Computed values

DFT-LDA run on AgBC4N4 (silver tetracyanoborate) [P-43m, No. 215], Re-on-Ag substitution (Re_{Ag}), 1 in 4 finished: total magnetization of the cell = 2 Bohr magnetons, max. atomic spin moment m_s = 0.982 Bohr magnetons